DFT results

PBEsol predicts that monoclinic Ti4Ir3 in C2/m has a magnetic moment of 0.00 μ_B/atom.

r²SCAN+U gives monoclinic SmBiAl2Mo2O12 in Pc (remark: 4f moments left out) a magnetic moment of 0.00 μ_B/atom.

HSE06 gives cubic Bi2Si2O7 in Fd-3m a magnetic moment of 0.00 μ_B/atom.

r2SCAN gives tetragonal Y2GaAl5 in I4/mmm a magnetic moment of 0.00 μ_B/atom.